{"formula": "Nb2Cs5S4Cl9", "sg": "Immm", "case": "V_Nb defect, in the growth that favours it most", "xc": "r2SCAN+rVV10 with HSE06 band edges", "remark": "further charges may be stable", "formation energy with Fermi level at valence band top (charge 0) [eV]": 2.31, "formation energy with Fermi level at valence band top (charge -1) [eV]": 3.10, "formation energy with Fermi level at valence band top (charge -2) [eV]": 4.49, "formation energy with Fermi level at valence band top (charge -3) [eV]": 6.50}